DFT results

PdAuBi4 (P21/c), (010) surface, 13.6 Å film | r2SCAN | density of states within about 0.2 eV of the Fermi level: 0.404 states/eV per atom
rhombohedral Sc5N4 (R-3m, no. 166), neutral Sc monovacancy (V_Sc) (site 1 of 3), 36-atom cell | HSE06 | density of states within about 0.4 eV of the Fermi level: 0.227 states/eV per atom
Sc3Ni7P4 (C2/m), neutral Ni vacancy (site 1 of 4), 28-atom cell, from the pure elements | rMS-RPBEl (remark: doubtful: it includes the strain energy of another functional's geometry) | defect formation energy: 1.41 eV
rhombohedral Co3FeMgO8 (R-3m, no. 166), neutral O monovacancy (V_O) (3-fold site), 26-atom cell | r2SCAN (remark: doubtful: the cell isn't fully relaxed) | density of states within about 0.4 eV of the Fermi level: 0.392 states/eV per atom | spin polarisation near the Fermi level: -29.83 % | net spin moment of the cell: 17.27 μB | largest spin moment on one atom: 4.064 μB
Sc4AuGa3 (P4/mmm), (110) surface, 4.7 Å film | HSE06 | work function: 3.86 eV
tetragonal CuAgTeO (100) surface (P4/nmm, no. 129), 3.8 Å film | SG4 (remark: doubtful) | density of states within about 0.2 eV of the Fermi level: 0.352 states/eV per atom
triclinic Al2GaY8 (P-1, no. 2), neutral Ga on the Al site (Ga_Al), 33-atom cell | r2SCAN | mean outward shift of the defect site's first shell of neighbours: -0.013 Å | largest shift of a host atom: 0.091 Å
β-ZnP2 (P21/c), Ga substituting for P (site 3 of 4), 1 in 16 | DSH+SOC | theoretical widest gap near the Fermi level: 0.908 eV | theoretical gap between filled and empty levels: 0.908 eV; vs experiment: undoped ZnP2 (black modification (type 2), P21/c): band gap 1.6 eV (single crystal, 2 K, from D exciton series, E perpendicular to c)
SnNiTiS3, Bi at the Sn position (Bi_Sn) in a sheet, 1 in 6 | r²SCAN+rVV10 (remark: doubtful) | work function: 4.50 eV
monoclinic Pb4TeSO10 (Cm, no. 8) | MACE-MPA-0 (machine-learned potential) | highest zone-centre vibration of the computed cell: 995.7 cm⁻¹ | energy of mixing from Pb2SO5 and Pb2TeO5 in the C2/m structure: 14.21 meV/atom
orthorhombic Al2CaSe2Te2 (Cccm, no. 66) | mBEEF | mean electron mass: 0.48 m_e
rhombohedral niobium gallium carbide (11-20) surface (R-3m, no. 166), 4.7 Å film | r²SCAN+D3(BJ)-ATM | density of states within about 0.2 eV of the Fermi level: 0.601 states/eV per atom
hexagonal Al6CuLi3Ni2Zr6 (P-6, no. 174) | PBEsol | energy of formation: -0.33 eV/atom
tetragonal InZnHf2 (P4/mmm, no. 123) | MS-PBEl (remark: doubtful: it includes the strain energy of another functional's geometry) | energy of formation: -0.21 eV/atom
tetragonal ULiN2 (001) surface (I41/amd, no. 141), 13.8 Å film | PBEsol | density of states within about 0.2 eV of the Fermi level: 0.950 states/eV per atom | spin polarisation near the Fermi level: 96.84 % | largest spin moment on one atom: 0.942 μB
rhombohedral Bi2LiK2Rb3 (R-3m, no. 166) | PBEsol | volume: 40.7 Å³/atom
monoclinic AlNaSe2 (010) surface (C2/c, no. 15), 4.4 Å film | HSEsol | theoretical band gap: 3.93 eV
TaNb7As2P6 (Cm), neutral As vacancy (next to 6 Nb), 32-atom cell | r2SCAN | density of states within about 0.4 eV of the Fermi level: 0.338 states/eV per atom
orthorhombic perovskite GaYO3, P at the O position (P_O) (4-fold site), 1 in 24 | r2SCAN (remark: doubtful) | theoretical widest gap near the Fermi level: 1.992 eV
rhombohedral CrMgO3 (0001) surface (R-3, no. 148), 9.1 Å film | HSEsol | ionization energy: 8.22 eV
YSc4In3N8 (C2/m), P substituting for N (next to 2 In, 2 Sc and 2 Y), 1 in 16 | LDA (remark: doubtful: it includes the strain energy of another functional's geometry) | substitution energy: 3.34 eV
triclinic Ga4In3Sb7 (P1, no. 1), neutral In monovacancy (V_In) (site 2 of 3), 28-atom cell, from the pure elements | HSE06 (remark: doubtful: it includes the strain energy of another functional's geometry) | defect formation energy: 2.98 eV
strontia, thin film exposing the (10-11) face, about 15 Å thick | HSE12 | theoretical smallest direct gap: 3.553 eV
tetragonal In6Rh (P4/mmm, no. 123) | r2SCAN (remark: doubtful: the k-mesh, or the interpolation on it, may be too coarse) | lattice constant a: 4.576 Å | lattice constant c: 8.014 Å